{"compound": "monoclinic ordered GaSb₀.₅As₀.₅", "space_group": "Cm, No. 8", "method": "HSE", "energy of mixing ΔE_mix (reference states: GaSb and GaAs, both in space group R3̄m) [meV atom⁻¹]": 9.934}